At the ωB97X-D3(BJ) level, gaseous WCl5(NHtBu) (name: (tert-butylamido)pentachlorotungsten) shows a largest Cl-W-N angle of 170 degrees. According to HSE06, the complex of S with a Si dangling bond (three Si neighbors) in the vicinity of the Si(001)/HfO<sub>2</sub> interface (0.6 Å below the upper HfO<sub>2</sub>/Si(001) interface (interface 1), in the Si) (remark: one site in one model; shallow levels aren't counted; a lower structure may be missing; the passivant also bonds to other atoms; the defect moves or rebonds away from this site) has a stable charge across the gap of Si of 0.00 e. At the rev-vdW-DF2 level, the band of the O-H stretch of hydrogen-bonded OH bonded to Si (the lower in wavenumber of 2 such; one mode per cell) at the reacting site after the step Hf-O-H* + GaMe3 → Hf-O-GaMe2* + CH4 (earlier: HfCl4 binds at O-H and loses Cl as HCl, then H2O replaces the grafted group's Cl with OH, releasing HCl (three times)) on SiO<sub>2</sub>(101) (α-cristobalite, 4.9 single silanols/nm²) (cell area 1.6 nm²) (remark: the product may have lower forms) shows a mean length of the stretching bonds of 1.011 Å. According to optB86b-vdW on r2SCAN geometries, the point defect Cr<sub>Al</sub> in V<sub>2</sub>AlC in P6<sub>3</sub>/mmc has a magnetic moment of Cr of 1.73 μB. According to r2SCAN + T-matrix and Boltzmann transport, the point defect C<sub>O</sub> in rutile SnO<sub>2</sub> (q = -1, S = 1/2, no electron-phonon scattering, defect density 1e20 cm⁻³, orientational average) (remark: this method missed its lab check on dopants that give free carriers; the defect's scattering is probably a little low; leaves out scattering by the defect's spin or reorientation) has a lattice thermal conductivity at 300 K (with only the defect's force-constant change) of 42.6 W/(m K). According to RPBE//rev-vdW-DF2, the reaction Ir(cod)(Cp)* → Ir(Cp)* + cod* on Ir(211) precovered with 7.7 O per nm² (1.82 nm² cell, cod: 1,5-cyclooctadiene) (remark: the clean surface was searched harder than the layer; it binds differently on the clean surface; the clean surface's value is doubtful) has an energy of the transition state less that on the clean surface, both relative to the gas of -1.98 eV. According to r2SCAN+rVV10//rev-vdW-DF2, CpRu(CO)2Et* → CpRu(CO)2(CHCH3)* + H* on Ru(0001) with 5.0 C<sub>2</sub>H<sub>5</sub> per nm² preadsorbed (surface cell area 1.59 nm²) (remark: the same calculation in rev-vdW-DF2 missed its lab check on clean surfaces' barriers; the layer rearranges into a higher form than its reference, and a lower one may exist; the search may have missed a lower arrangement of the layer) has an activation barrier from the adsorbed reactant of 0.56 eV. At the ωB97M-V/SMD//B3LYP-D4 level, the first saddle point along the Si–O bond-breaking path for Si(OH)<sub>2</sub>F-OSi(OH)<sub>3</sub> (SiO<sub>2</sub> cluster model) + H2O in the aqueous phase (6 further explicit waters, in pure water, associative path; at this point: Si-O forms) shows a Si-O Wiberg bond order (bond to the leaving group) of 0.72, an intrinsic atomic orbital charge on the central Si of 1.96 e, an intrinsic atomic orbital charge on the leaving O of -1.02 e and a Si-O Wiberg bond order (forming bond) of 0.23. According to rev-vdW-DF2//r2SCAN+rVV10, the etch step (*N)2(*NH)Si(NH2) + HF(g) + H2O(g) → (*N)(*NH)SiF(NH2) + *NH + H2O(g) (HF breaking the Si-N back bond (to *N), with H2O as the proton's relay) on amorphous Si<sub>3</sub>N<sub>4</sub> surface terminated with 4.3 NH<sub>2</sub> and 4.3 NH per nm² (initial d(Si-N) = 1.71, 1.71, 1.81, 1.85 Å at the reacting Si, 1.81 Å bond broken, cell area 1.16 nm²) (remark: not checked against measurements; its edge-sharing tetrahedra may be unusually reactive; one patch of a glass that a learned potential made; one site of one small amorphous model; the surface is metastable, as it has a lower form) has a reaction energy (from the separated reactants to the separated products) of -0.94 eV and a reaction energy (from the separated reactants to the adsorbed products, before desorption) of -1.46 eV. At the PBEsol level, rutile TiO<sub>2</sub> codoped with 1 B_Ti and 1 F_O per 16 f.u. (energetically most favorable arrangement found, stress-free (P1), referred to the ideal rutile cell with a ≤ b) (remark: the same calculation in r2SCAN+rVV10 missed its lab check; the rutile cell can't hold a distortion that may lower it; the cell is polar, so this may be a frozen ferroelectric's response; undoped rutile TiO2 comes out much too soft) shows a soft-mode frequency along a of 75 cm-1, a soft-mode frequency along b of 79 cm-1, a soft-mode frequency along c of 68 cm-1, a soft-mode share of the ionic permittivity along a of 0.20, a soft-mode share of the ionic permittivity along b of 0.21 and a soft-mode share of the ionic permittivity along c of 0.36. According to HSE06, the point defect Sc<sub>Y</sub> in cubic Y<sub>2</sub>O<sub>3</sub> in Ia-3 (charge +1, spin 1/2, on the Y site with 6 O at a mean 2.28 Å, about C1 symmetry, nucleus: Sc with 6 O at 2.07 to 2.29 Å, part of the defect, 2.29 Å from the atom with the most spin) has a net spin on the atom (in its Voronoi cell) of -0.011 electrons, a net s spin on the atom (in its PAW sphere) of -0.001 electrons, a net p spin on the atom (in its PAW sphere) of -0.002 electrons and a net d spin on the atom (in its PAW sphere) of -0.009 electrons. At the PBEsol (partly with r2SCAN force constants) + T-matrix and Boltzmann transport level, the point defect Au<sub>i</sub> in zinc-blende GeSi in F-43m (modeled as ordered, charge state q = +1, no phonon scattering by electrons or holes) (remark: the same calculation in r2SCAN missed its lab check on dopants that give free carriers; may not be converged in the phonon mesh; the real, disordered material conducts heat much less well; rough, as an atom is too loosely held to be harmonic) shows a threshold defect concentration (lowering the lattice thermal conductivity at 300 K by 10%) of 5.8e+17 cm⁻³ and a threshold defect concentration (lowering the lattice thermal conductivity at 300 K by 50%) of 1.5e+19 cm⁻³. According to LAK on r2SCAN geometries, an O atom (bonded to 1 In, 1 Ga and 2 Zn; to 1 In and 3 Zn without the defect; 2.91 Å from the defect) at an O vacancy with one H 2.1 Å away (charge -1; as H on metal; the missing O was bonded to 2 In, 1 Ga and 1 Zn; the metals nearest to the vacant site are In at 1.3 Å, In at 2.1 Å, Ga at 2.3 Å, Zn at 2.7 Å and Ga at 3.4 Å) in a-InGaZnO<sub>4</sub> (cooling rate 3 K/ps) (remark: such values missed their lab check; a learned potential made the glass; metals trap two of the electrons, and in HSE06 such forms are almost never as stable as charge +1) has a quadrupole coupling C_Q of ¹⁷O of 2.40 MHz. According to ωB97M-V/SMD//B3LYP-D4, the aqueous cleavage of the Si-Si bond of SiF3-SiH2F (a cluster model of silicon) by water (3 further explicit waters, in pure water, associative path) (remark: this method missed its lab check) has a gas-phase electronic part of the Gibbs energy barrier at 25 °C of 76.5 kJ/mol, a continuum solvation part of the Gibbs energy barrier at 25 °C of -43.2 kJ/mol, a zero-point part of the Gibbs energy barrier at 25 °C of 1.9 kJ/mol, a thermal enthalpy part of the Gibbs energy barrier at 25 °C of -0.9 kJ/mol and an entropic (-TΔS) part of the Gibbs energy barrier at 25 °C of 45.5 kJ/mol. At the level of a collision-limit estimate on CCSD(T)//PBE0-D3(BJ), the gas-phase reaction RhI2 → RhI + I (remark: not checked against measurements; a ground state's spin is unsure; spin-orbit coupling is treated only roughly; a large T1 diagnostic; the program warned about an electronic state) shows a log10 of an upper bound on the high-pressure rate constant in s⁻¹ (200 °C) of -4.9, a log10 of an upper bound on the high-pressure rate constant in s⁻¹ (300 °C) of -1.2 and a log10 of an upper bound on the high-pressure rate constant in s⁻¹ (400 °C) of 1.4. At the ωB97M-V/SMD//B3LYP-D4 level, the first transition state in the aqueous cleavage of the Si-O bond of Si(OH)3-OB(OH)2 (a cluster model of borosilicate glass) by two HF (3 further explicit waters, etchant at 1 mol/L, its parts already together, associative path; at this point: Si-F forms and 3 H transfers) shows a Si-O Wiberg bond order (bond to the leaving group) of 0.62, an intrinsic atomic orbital charge on the central Si of 1.93 e, an intrinsic atomic orbital charge on the leaving O of -0.87 e and a Si-F Wiberg bond order (forming bond) of 0.20.